Computed values

Pt_Ti in Ti(0001) (site depth 4.5 Å) was studied in rev-vdW-DF2 (remark: this method missed its lab check on pure metals; magnetic, but relaxed without spin), where its substitution energy (Pt taken from solid Pt, Ti returned to solid Ti) equals -1.88 eV.
Within CCSD(T)//ωB97X-D3(BJ), e + WCl6 → Cl + WCl5+ + 2e (dissociative ionization, gas phase) (remark: not checked against measurements; some of this molecule's thresholds have a large triples correction) is found to have a thermochemical threshold energy at 0 K of 10.68 eV.
Within r2SCAN meta-GGA, Ag on C's site in Ti2AlC (P63/mmc) (remark: not checked against measurements) is found to have a solution energy (against bulk Ag and diamond) of 4.66 eV.
Within DFT-LDA, (Al, V) co-doped rutile TiO2 with 1 Al and 1 V on Ti sites in 16 formula units (lowest-energy configuration found, relaxed at zero stress, space group Cm, ideal rutile axes a ≤ b, single domain, clamped, 0 K) (remark: the same calculation in r2SCAN+rVV10 missed its lab check; the cell is polar, so this may be a frozen ferroelectric's response; undoped rutile TiO2 comes out much too soft) is found to have a mean static permittivity of 151, a static permittivity along a of 138, a static permittivity along b of 138 and a static permittivity along c of 178.
Within r2SCAN meta-GGA, Ti at the Σ13 (431) symmetric tilt grain boundary about [-111] in bcc Mo (solute concentration at the boundary of 1 atom/1.01 nm²) (remark: not checked against measurements) is found to have a free-surface segregation energy from a substitutional site in bulk Mo (negative if bound) (solute at its most stable site on either fracture surface) of -0.12 eV.
A defect pair of O substituting for N and Ge substituting for Si in beta-Si3N4 (charge 0, spin 1/2, on the N site with 3 Si at a mean 1.73 Å, about Cs symmetry, nucleus: Si with 4 N at 1.71 to 1.76 Å, 2.78 Å from the atom with the most spin, mean of 2 alike) was studied in DD-PBE0 on HSE06 geometries (remark: this charge is never the stable one; the isotropic part lacks core polarization), where its isotropic ²⁹Si hyperfine coupling a equals -0.89 MHz and its axial ²⁹Si hyperfine coupling b (A∥ = a + 2b) equals -1.10 MHz.
Within HSE06 hybrid DFT, wurtzite GaN doped with Be on 6.25% of cation sites and charge-compensated by vacancies on 2.08% of the N sites (0 GPa, Ga45Be3N47 quasirandom supercell, single configuration) (remark: this method missed its lab check) is found to have a calculated band gap (counting any defect levels) of 2.30 eV.
Within HSE06 on r²SCAN+rVV10 geometries, wurtzite GaN with 4.17% Ca and 2.08% Nb on the cation sublattice (σ = 0, Ga45Ca2NbN48 SQS (one configuration), lowest path found for P reversal of 48 f.u., no constraint on the path) (remark: not checked against measurements) is found to have a switching barrier of 100.1 meV per formula unit.